First-principles data

When cubic InCu$_4$Mn [F$\bar{4}$3m, No. 216] (magnetic configuration: parallel) is calculated with LDA, the volume is 12.9 Å³/atom.

When hexagonal NiCo$_5$Rh$_4$ [P$\bar{6}$m2, No. 187] (uniaxial strain ∥ [11$\bar{2}$0]: +3%) is calculated with PET-OMat-S (machine-learned potential), the volume is 12.5 Å³/atom.

When hexagonal AgBa$_2$LiP$_2$ [P$\bar{6}$m2, No. 187] is calculated with SevenNet-0 (machine-learned potential), the elastic constant C44 is 17.11 GPa, the Poisson's ratio (Hill average) is 0.317, the longitudinal speed of sound in a polycrystal is 3.945 km/s, the transverse speed of sound in a polycrystal is 2.042 km/s and the elastic Debye temperature is 229.0 K.

We ran LDA on Cs2PdH6 [Fm-3m] and found that its shear modulus (Hill average) is 5.42 GPa, its Young's modulus (Hill average) is 14.65 GPa, its elastic constant C11 is 23.28 GPa, its elastic constant C12 is 13.03 GPa and its elastic constant C44 is 5.63 GPa.